DFT results

[rev-vdW-DF2] reaction Me-amd* + O* → CH3NC(CH2)NCH3* + OH* on Ru(10-11), Me-amd: N,N'-dimethylacetamidinate (remark: the barrier may be too low, as DFT didn't follow the whole path): C-H bond length in the transition state (breaking bond) = 1.52 Å, H–O distance in the transition state, forming bond = 1.14 Å, magnitude of the imaginary frequency at the transition state in the rigid-slab approximation = 827 1/cm, net atomic Bader charges summed over the adsorbate in the transition state = -1.24 e, ZPE difference between transition state and initial state = -0.12 eV
[ωB97X-D3(BJ)] gaseous TiOF2⁺, doublet, cation of: difluorooxotitanium: zero-point vibrational energy (ZPVE) = 0.191 eV
[PBE0-D3(BJ)//ωB97X-D3(BJ)] gas-phase dissociative ionization e⁻ + Ga(C5Me5)Me → Ga(C5Me5)⁺ + CH3 + 2 e⁻ (remark: not checked against measurements; a structure keeps a stray imaginary mode): minimum energy thermochemically required for the reaction at 0 K = 7.44 eV
[HSE06 on r²SCAN+rVV10 geometries] vacuum-separated ZrO2 (-111) slab containing 3 cation layers and constructed from the monoclinic structure (space group P21/c), 4 O removed per 44 Å² of each surface, with 2 F added in place of each (remark: not checked against measurements; the k-mesh can miss a band edge): ionisation energy (mean of both faces) = 10.81 eV, Eea averaged over the two sides = 4.92 eV, theoretical band-gap energy (counting any surface states) = 5.9 eV
[r²SCAN+rVV10 on rev-vdW-DF2 geometries] one W atom on a free-standing trigonal-prismatic (1H) NbS2 monolayer missing one S atom from its upper face (remark: this method missed its lab check; noisy, as this method makes the sheet falsely magnetic): energy at the penetration transition state, referenced to the free atom = -4.41 eV, energy difference between the penetration transition state and an adatom on the pristine sheet, positive if the transition state is higher = 1.96 eV
[rev-vdW-DF2] adsorbed SiSiSi on Rh(211) (remark: this method missed its lab check; an adsorbate's atoms are at most weakly bonded to each other): ΔEf [SiH4(g)/H2(g) reference] = -6.87 eV
[HISS] O vacancy decorated with 2 F atoms near the amorphous HfO2/amorphous InGa3Zn2O8 interface, z = 6.3 Å into amorphous InGa3Zn2O8, with z = 0 at interface 1 (remark: one site in one model; shallow levels aren't counted): thermodynamically stable charge state for all Fermi levels in the gap of amorphous InGa3Zn2O8 = 0.00 e
[BEEF-vdW on rescaled rev-vdW-DF2 geometries] Ta in place of one Nb atom 1.2 Å below the Si-terminated NbSi2(10-12) surface (remark: the same calculation in rev-vdW-DF2 missed its lab check on pure metals): E_sub (Ta replacing Nb, solid Ta and Nb as references) = 0.25 eV, energy of segregation from the corresponding site 4.1 Å deep to this site (negative if favorable) = 0.04 eV
[rev-vdW-DF2] SiH2CH2CHCH2_ad → SiHCH2CHCH2_ad + H_ad on PtSi (011) (Si-terminated, axes b < a < c) (remark: not checked against measurements): ΔE_rxn (species adsorbed separately) = -0.50 eV
[LDA] a 4-layer stack of WSe2 in AbA BcB AbA BaB stacking, sites lettered from the bottom, anions in capitals (remark: not checked against measurements): ΔV (electrostatic potential averaged over atomic sites, layer 2 − layer 1, counted from the bottom) = -49.3 mV, ΔV (electrostatic potential averaged over atomic sites, layer 3 − layer 2, counted from the bottom) = 61.5 mV, ΔV (electrostatic potential averaged over atomic sites, layer 4 − layer 3, counted from the bottom) = -12.2 mV
[r²SCAN-D4//ωB97X-D3(BJ)] reactant complex of the gas-phase protolysis Ni(acac)2 + HCl → Ni(acac)Cl + Hacac, triplet; Hacac: acetylacetone (enol), acac: acetylacetonate (remark: not checked against measurements; a ground state's spin is unsure): relative enthalpy ΔH at 298 K (isolated reactants taken as zero) = -36.3 kJ/mol
[r²SCAN+rVV10] amorphous InGaZnO4 surface with an OH density of 6.9 nm⁻², reaction O-H* + O-GaMe2* → (O)2GaMe* + CH4 (later ligand exchange; following O-H* + GaMe3 → O-GaMe2* + CH4; the grafted Ga is bonded to two O of the surface), slab model with a 1.16 nm² lateral cell (remark: not checked against measurements; one patch of a glass that a learned potential made; other bonds change too): overall reaction energy, products separated = 0.55 eV, reaction energy to the adsorbed products, before desorption = 0.35 eV, energy cost of desorbing the gaseous product from the surface = 0.20 eV
[ωB97M-V//ωB97X-D3(BJ)] gaseous Ca(O2CH)2, name: bis(formato)calcium: oxygen 2p content of the orbital vacated by vertical electron removal = 83 %, hydrogen 1s content of the orbital vacated by vertical electron removal = 12 %, √⟨r²⟩ of the orbital emptied upon vertical ionization = 2.6 Å
[r²SCAN+rVV10] AlN(10-10), initially unterminated, after 2.2 N/nm² were exchanged for 3 Cl each, removal of one surface atom as AlCl3(g), periodic surface cell, 0.93 nm² in area (remark: not checked against measurements; an upper bound): energy required for removal at the least strongly held site found, any ligands being taken from the surface = 5.94 eV
[r²SCAN+rVV10//rev-vdW-DF2] scission of surface-bound CH3OH into surface-bound CH3 and OH on the N/Ti termination of TiN(100) (remark: not checked against measurements): ΔE_rxn (species adsorbed separately) = -1.07 eV
[r²SCAN+rVV10] t-phase Hf0.5Zr0.5O2 (P42/nmc) with 18.8% Y (cation-site basis) and 4.69% compensating O vacancies (O-site basis), fully relaxed, single Hf13Zr13Y6O61 SQS (remark: this method missed its lab check; the tetragonal cell is distorted, and is tetragonal only on average; nearer to cubic than to tetragonal): orientationally averaged static dielectric constant, clamped cell = 29.0, smallest principal static relative permittivity, strain-clamped = 26.0, intermediate principal static dielectric constant at constant strain = 26.7, highest principal component of the static clamped-strain permittivity = 34.2
[transition-state theory on HSE06-D3(BJ)//r²SCAN+rVV10] bare Si(100), with buckled dimers (p(2×2)), reaction SiCl4 → SiCl3* + Cl* (dissociative adsorption), 1.18 nm² cell (remark: r2SCAN+rVV10 missed its lab check on barriers): log_10 r for barrier crossing from the gas phase (r in s⁻¹ per unoccupied site, p = 1 Torr, T = 400 °C) = 4.2, log10(k/s⁻¹) from the adsorbed state at 100 °C = 9.3, log10(k/s⁻¹) from the adsorbed state at 200 °C = 9.9, log10(k/s⁻¹) from the adsorbed state at 300 °C = 10.3, log10(k/s⁻¹) from the adsorbed state at 400 °C = 10.6
[r2SCAN] amorphous 1:1:2 indium-gallium-zinc oxide, O atom (bonded to 2 In and 2 Zn; 2.55 Å from the defect) at an O vacancy holding one H (charge -1; as H on metal; the missing O was bonded to 3 In and 1 Zn; nearest metals Zn at 1.9 Å, In at 2.2 Å, In at 2.6 Å, In at 3.1 Å and Zn at 3.7 Å) (remark: such values missed their lab check; a learned potential made the glass; metals trap two of the electrons, and in HSE06 such forms are almost never as stable as charge +1; includes a lasting rearrangement of the glass): ¹⁷O NMR quadrupolar coupling parameter C_Q = 1.74 MHz, EFG tensor asymmetry = 0.60
[rev-vdW-DF2] dissociation of adsorbed SiO into adsorbed O and Si on the Co/Si-terminated CoSi(100) surface (remark: not checked against measurements): ΔE_rxn (species adsorbed separately) = 0.48 eV
[r²SCAN+rVV10//rev-vdW-DF2] the reaction AlCl2F* → AlCl2* + F* on Al/Co-terminated CoAl(110) (remark: this method puts whole depositions too far uphill; the slab's lower magnetic state isn't used): ΔE_rxn (species adsorbed separately) = 0.52 eV
[transition-state theory on HSE06-D3(BJ)//r²SCAN+rVV10 with a CCSD(T) cluster correction] (0001) surface of β-Si3N4 terminated by NH2 (6.0 nm⁻²) and NH (6.0 nm⁻²), etch step (*N)2(*NH)SiF + H2O(g) → (*N)2SiF(OH)···*NH2 (H2O adding across the Si-N back bond (to *NH); biaxially strained by +2%), simulation box with 1.56 nm² in-plane area (remark: r2SCAN+rVV10 missed its lab check on barriers): common logarithm of the rate in s⁻¹ per empty site for crossing the barrier from the gas at 1 Torr and 25 °C = -21.4, common logarithm of the rate in s⁻¹ per empty site for crossing the barrier from the gas at 1 Torr and 250 °C = -11.6, common logarithm of the rate in s⁻¹ per empty site for crossing the barrier from the gas at 1 Torr and 600 °C = -6.3, log10(k/s⁻¹) for barrier crossing from the adsorbed state at 25 °C = -17.6, log10(k/s⁻¹) for barrier crossing from the adsorbed state at 250 °C = -5.4, log10(k/s⁻¹) for barrier crossing from the adsorbed state at 600 °C = 1.0
[HSE06] Au2InGa2 (P6_3/mmc), r2SCAN-relaxed structure: mean Fermi velocity vF = 12.2 ×10⁵ m/s
[LDA] sphalerite-structure ZnO:(Li,B) with 16.7 at.% Li and 16.7 at.% B relative to all cations, fully relaxed, single Zn32Li8B8O48 SQS (remark: not checked against measurements): energy above the wurtzite phase = -5.8 meV per formula unit
[HISS] N vacancy near the interface of SiO2 on the polar faces of GaN, 1.3 Å inside GaN from its Ga-polar (0001) interface with SiO2 (interface 1), bonded to 4 Ga (remark: one site in one model; one charge is only metastable; the defect moves or rebonds away from this site; includes a wider rearrangement of the stack; the same calculation in HSE06 missed its lab check): -1/-2 CTL relative to the GaN VBM = 4.95 eV, -1/-3 CTL relative to the GaN VBM = 4.78 eV